DFT results

| formula | space group | system | functional | remark | result |
|---|---|---|---|---|---|
| Ni7Si | No. 225 | neutral C interstitial defect, supercell of 32 atoms | r2SCAN-L | doubtful | net spin magnetic moment per cell 8.94 μ_B |
| Rb2MgZnF6 | P4/mmm | neutral Rb vacancy, 30-atom cell | r²SCAN | - | net spin magnetic moment per cell 1 μ_B; highest spin moment of any atom 0.121 μ_B |
| CuMnGaS3 | No. 1 | neutral vacancy on the S sublattice (next to 1 Cu, 1 Ga and 2 Mn), supercell of 36 atoms | r²SCAN | - | net spin magnetic moment per cell 0.000 μ_B; highest spin moment of any atom 4.329 μ_B |
| SrZrGeO5 | No. 15 | Bi-for-Zr substitution, site fraction 1/4 | r²SCAN | - | net spin magnetic moment per cell 1 μ_B; highest spin moment of any atom 0.206 μ_B |
| LiNbO2 | P63/mmc | Pt substituting for Nb, 1 in 8 | r²SCAN | - | net spin magnetic moment per cell 1 μ_B; highest spin moment of any atom 0.108 μ_B |
| LaMnF5 | No. 15 | Sc-for-La substitution, site fraction 1/4 | GGA-PBEsol | not the ground state | net spin magnetic moment per cell 20 μ_B; highest spin moment of any atom 4.318 μ_B |
| In2S3 (indium sulfide) | No. 167 | Sb-for-S substitution, site fraction 1/24 | r²SCAN | - | net spin magnetic moment per cell 1 μ_B; highest spin moment of any atom 0.320 μ_B |
| K3NiO2 | P41212 | neutral K vacancy (4-fold site), 24-atom cell | r²SCAN | - | net spin magnetic moment per cell 5 μ_B; highest spin moment of any atom 1.001 μ_B |
| BiTaO4 | P-1 | Ni substituting for Bi (site 2 of 2), 25% Ni | r2SCAN+rVV10 | - | net spin magnetic moment per cell 1 μ_B; highest spin moment of any atom 0.790 μ_B |
| VMo2CrO6 | No. 146 | Mn-for-Cr substitution, site fraction 1/4 | mBEEF | doubtful | net spin magnetic moment per cell 3 μ_B; highest spin moment of any atom 2.237 μ_B |
| In3AlAs3Sb | No. 25 | neutral Al on the Sb site, supercell of 32 atoms | GGA-PBEsol | doubtful: the moment doesn't fit the electron count, so bands are partly filled on this k-mesh | net spin magnetic moment per cell 0.889 μ_B; highest spin moment of any atom 0.131 μ_B |
| Hf2N2Se | No. 194 | Si-for-N substitution, site fraction 1/16 | r²SCAN | - | net spin magnetic moment per cell 1 μ_B; highest spin moment of any atom 0.214 μ_B |
| RaMg2S3 | No. 71 | As-for-S substitution (6-fold site), site fraction 1/27 | HLE17 | - | net spin magnetic moment per cell 1 μ_B; highest spin moment of any atom 0.396 μ_B |
| HfV2O7 (hafnium pyrovanadate) | No. 205 | C-for-O substitution (next to 2 V), site fraction 1/28 | r2SCAN+D3(BJ)-ATM | - | net spin magnetic moment per cell 2 μ_B |
| Mg5NiO6 | C2/m | neutral H interstitial, 36-atom cell | WC | - | net spin magnetic moment per cell 5 μ_B; highest spin moment of any atom 1.519 μ_B |
| PbCO2Cl | C2/m | B substituting for C, 1 in 8 | r²SCAN | - | net spin magnetic moment per cell 1 μ_B; highest spin moment of any atom 0.115 μ_B |
| Na2NiPbO4 | No. 10 | F-for-O substitution (next to 3 Na, 2 Ni and 1 Pb), 25% F-doped | GGA-PBEsol | doubtful | net spin magnetic moment per cell 0.000 μ_B; highest spin moment of any atom 0.000 μ_B |
| Bi2Sb4S4Te5 | - | Ge-for-Bi substitution (next to 2 S and 4 Te) in a sheet, site fraction 1/4 | GGA-PBEsol | doubtful | net spin magnetic moment per cell 0.305 μ_B; highest spin moment of any atom 0.038 μ_B |
| MnCoO4 | No. 74 | Cr-for-Mn substitution, site fraction 1/4 | HSE06 | - | net spin magnetic moment per cell 15 μ_B; highest spin moment of any atom 3.011 μ_B |
| Hf3Si3N8 | No. 5 | neutral vacancy on the N sublattice (site 3 of 4), supercell of 28 atoms | BLYP | - | net spin magnetic moment per cell 0.999 μ_B; highest spin moment of any atom 0.353 μ_B |
| gamma-indium monoselenide | - | Zn-for-Se substitution (site 2 of 2), site fraction 1/14 | LDA | - | net spin magnetic moment per cell 0.000 μ_B; highest spin moment of any atom 0.000 μ_B |
| SrAcO2I | No. 107 | Te-for-I substitution, site fraction 1/5 | SCAN | - | net spin magnetic moment per cell 1 μ_B; highest spin moment of any atom 0.380 μ_B |
| Cs2BaThS4 | No. 10 | As-for-S substitution (next to 1 Th), 25% As-doped | r²SCAN | doubtful: the moment doesn't fit the electron count, so bands are partly filled on this k-mesh | net spin magnetic moment per cell 0.600 μ_B; highest spin moment of any atom 0.371 μ_B |
| Sc4Al3N7 | No. 8 | neutral vacancy on the Sc sublattice (site 1 of 4), supercell of 42 atoms | r²SCAN | doubtful: the moment doesn't fit the electron count, so bands are partly filled on this k-mesh | net spin magnetic moment per cell 1.277 μ_B; highest spin moment of any atom 0.240 μ_B |
| rock-salt manganese mononitride | No. 225 | Bi-for-Mn substitution, site fraction 1/16 | GGA-PBEsol | not the ground state; doubtful | net spin magnetic moment per cell 42.49 μ_B |
| HfZr2S4Se2 | No. 156 | La-for-Hf substitution, site fraction 1/4 | r2SCAN+D3(BJ) | doubtful | net spin magnetic moment per cell 0.331 μ_B; highest spin moment of any atom 0.027 μ_B |
| Zr3S2Se4 | No. 156 | P-for-S substitution (site 2 of 2), 25% P-doped | BEEF-vdW | doubtful | net spin magnetic moment per cell 0.101 μ_B; highest spin moment of any atom 0.025 μ_B |
| Ni3AuC | Pm-3m | N substituting for C, 1 in 7 | HSE12 | - | net spin magnetic moment per cell 17.94 μ_B; highest spin moment of any atom 0.891 μ_B |
| La3LuO6 | No. 6 | N-for-O substitution (site 1 of 6), site fraction 1/18 | GGA-PBEsol | doubtful: it relaxed to a cell whose proportions differ from the given one's by over 8% | net spin magnetic moment per cell 1 μ_B; highest spin moment of any atom 0.631 μ_B |
| MgLa3AlS7 | No. 173 | P-for-S substitution (site 3 of 3), site fraction 1/14 | r²SCAN | - | net spin magnetic moment per cell 1 μ_B; highest spin moment of any atom 0.419 μ_B |
| Mg2CdZn4O7 | No. 8 | neutral vacancy on the Mg sublattice (site 1 of 2), supercell of 28 atoms | vdW-DF | - | net spin magnetic moment per cell 2 μ_B; highest spin moment of any atom 0.440 μ_B |
| ZrTiSnS6 | No. 156 | Ga-for-Ti substitution, site fraction 1/4 | r2SCAN+D3(BJ) | doubtful: the moment doesn't fit the electron count, so bands are partly filled on this k-mesh | net spin magnetic moment per cell 0.556 μ_B; highest spin moment of any atom 0.067 μ_B |